Formula & Symmetry & Functional & Computed energy band gap [eV] \\
\hline
MgZn$_{3}$SeTe$_{3}$ & R3m & HSEsol & 2.19 \\